{"compound": "otherwise clean GaAs(001)-c(4×4)α", "system": "reaction PH3(g) + CH3* → PH2* + CH4(g) (exchange with a surface group; the molecule's H atom bonds to the surface group's C atom, and the rest of the molecule stays on the surface) at a surface Ga atom, a neighbouring As bears H, the dimer is the middle one of its block, 1.28 nm² cell", "method": "r2SCAN+rVV10", "remark": "not checked against measurements", "surface reaction barrier from the adsorbed reactant, E_act [eV]": 1.51, "E_TS relative to separated reactants [eV]": 0.83, "barrier for the back reaction of the adsorbed products [eV]": 0.87}
{"compound": "(Y, Ta) co-doped monoclinic ZrO2 (P21/c) with 6.25% Y and 6.25% Ta on the cation sites", "system": "epitaxially strained to the (001) plane of the polar phase at +2% biaxial strain, in its own lowest-energy orientation, single Zr28Y2Ta2O64 SQS", "method": "r2SCAN+rVV10", "remark": "not checked against measurements", "minimum pseudocubic lattice parameter [Å]": 5.160, "intermediate pseudocubic lattice parameter [Å]": 5.170, "longest edge of the pseudocubic cell [Å]": 5.379}
{"compound": "hydroxylated α-Al2O3(0001) termination with 15.3 μ-OH/nm²", "system": "B atom (bonded to 3 C, and to O of the surface) of intact adsorbed BMe3, areal coverage of 0.73 per square nanometer", "method": "PBEsol ΔSCF on r2SCAN+rVV10 geometries", "remark": "its lab check passed, but had no case like this", "B 1s core-electron binding energy (CEBE) from the adsorbate-free substrate's vacuum level on a scale anchored to one measured line [eV]": 193.71}
{"compound": "antipolar o-Hf0.5Zr0.5O2 (Pbca)", "system": "epitaxially strained to the (111) plane of the polar phase at -2% biaxial strain, in its own lowest-energy orientation, single Hf16Zr16O64 SQS", "method": "DFT (r2SCAN)", "remark": "not checked against measurements", "relative energy (polar Pca2_1 film = 0) [meV per formula unit]": -19.7}
{"compound": "an O vacancy near the interface of Al2O3 on cation-terminated In0.5Ga0.5As(001)", "system": "5.8 Å into the amorphous Al2O3 from interface 2, the lower cation-terminated (001) face of In0.5Ga0.5As against Al2O3, at a site bonded to 3 Al", "method": "DFT (r2SCAN)", "remark": "one site in one model; one charge is only metastable; a nearby site is lower; a lower state of another sort isn't counted; not converged with the cell's size; a lower structure may be missing; the same calculation in HSE06 missed its lab check", "+2/0 trap level above the In0.5Ga0.5As valence band edge [eV]": 0.24}
{"compound": "bare, distorted (100) surface of cubic TaN", "system": "surface Ta atom (bonded to 5 N, and to C of the adsorbate; 0.6 Å below the adsorbate-free surface's top heavy atom; one of 2 alike) beside intact adsorbed hexafluoroacetylacetone (enol), areal coverage of 0.65 per square nanometer", "method": "PBEsol ΔSCF on r2SCAN+rVV10 geometries", "remark": "its lab check passed, but had no case like this; the thin slab distorts; the surface is metastable, as it has a lower form; the slab is probably too thin, so it may be 0.4 eV off", "XPS chemical shift of Ta 4f7/2 from the substrate component [eV]": -0.28}
{"compound": "aqueous half-reaction [Fe(OH)4]⁻ + H⁺ + e⁻ ⇌ [Fe(OH)3(H2O)]⁻", "method": "ωB97M-V/SMD//B3LYP-D4 with 12 explicit outer waters", "remark": "the method's mean absolute error on like measurements is 0.19 V", "E° vs SHE [V]": 0.40}
{"compound": "Au (gold)", "space_group": "No. 225", "system": "pure shear stress on the (110) plane in the [001] direction", "method": "RPBE", "remark": "the same calculation in r2SCAN missed its lab check; in r2SCAN an instability sets in before the peak", "theoretical shear strength at the first true-stress peak [GPa]": 1.96}
{"compound": "hcp Cd", "space_group": "P63/mmc", "method": "RPBE", "a [Å]": 3.081, "c-axis length [Å]": 5.928, "expt.": "a = 2.98, c = 5.62 Å (hexagonal)"}
{"compound": "gas-phase dissociation SnH3(SMe) → SnH2(SMe) + H", "method": "B2GP-PLYP-D3(BJ)//ωB97X-D3(BJ)", "remark": "not checked against measurements", "bond dissociation energy (BDE) at 0 K [eV]": 3.00}
{"compound": "interstitial H near the interface of pseudomorphic Ge on Si(001)", "system": "2.7 Å into the Si from interface 1, bonded to 1 Ge + 1 Si at charge +1, bonded to 1 Si at charge -1", "method": "HISS", "remark": "one site in one model; a metastable level in HSE06; its depth differs with its charge; the same calculation in HSE06 missed its lab check", "E_t − E_v (+1/0), Ge [eV]": 0.23}
{"compound": "Pca2₁ HfO2 with 3.12% Al on cation sites and 1.56% F on anion sites", "system": "zero pressure, one Hf31AlO63F SQS", "method": "r2SCAN+rVV10", "remark": "not checked against measurements", "lattice constant a [Å]": 5.235, "cell length b [Å]": 5.007, "unit-cell parameter c [Å]": 5.041}